DFT results

According to DFT-HSE06, Ca2BaBr6 (P-31m) has a volume of 37 Å³/atom. At the DFT-r2SCAN level, Sn2PbMgTe4 (P2/m) shows a volume of 32 Å³/atom. At the DFT-r2SCAN level, AlKO3 (P4mm) shows a volume of 14 Å³/atom. At the PET-OMat-S (machine-learned potential) level, WZr4 (I4/m) shows a volume of 22 Å³/atom. According to DFT-r2SCAN, Hf2SnSiO8 (Cmmm) has a volume of 11 Å³/atom. According to HSE03+SOC, NbRuIrCo (Pmmm) (-1.6% biaxial strain in the (001) plane) has a volume of 13 Å³/atom. According to r²SCAN+SOC, SrGeF6 (Fm-3m) ((111)-plane biaxial strain: +2.4%) has a volume of 19 Å³/atom. At the DFT-HSE06 level, B2 PtAl (Pm-3m) shows a volume of 14 Å³/atom.